TlSiS3 (P-31m) by LDA => calculated smallest direct gap 0.899 eV
WPt5 (R32) by vdW-DF-cx => calculated band gap 0.00 eV
AgCu4 (I4/m) by PBEsol (remark: without LO-TO splitting) => highest zone-center phonon frequency 220 cm-1
Na3TaSe4 (I-42m) by PBEsol => mean electronic relative permittivity 3.877, long-wavelength refractive index (mean over directions) 1.969, birefringence (extraordinary less ordinary index) -0.018
CaCl4 (P-1) by PBEsol => static dielectric constant 10.3
LiAgTa2O6 (R3) by HSE06 => formation energy -2.45 eV/atom
Rh2Cu3 (R-3m), on the lattice of Au2Cu3 by LDA (VWN) => net magnetic moment 0.34 μB/atom
IrCuGa4 (P4/mmm) by HSE06 => bulk modulus 111 GPa
Rb2MnI4 (I4/mmm) by HISS => largest spin moment on one atom 4.713 μB
LuTaO4 (C2/m) by PET-OMat-S+D3(BJ) (machine-learned potential) => bulk modulus 162 GPa
Hf2Ir6C (Fm-3m) by SCAN => density of states within about 0.2 eV of the Fermi level 0.383 states/eV per atom
Au2Tl2I3Br5 (P1) by HISS+SOC => calculated band gap 1.26 eV
Hg2MgSeTe2 (Cm) by HSEsol => calculated band gap 0.72 eV
MgAuIn (F-43m) by MS0 => volume 22.0 Å³/atom
Ag2In2SeS3 (C2) by SevenNet-0+D3(BJ) (machine-learned potential) => formation energy -0.45 eV/atom
SrMg4S5 (C2/m) by r²SCAN (remark: without LO-TO splitting) => highest zone-center phonon frequency 327 cm-1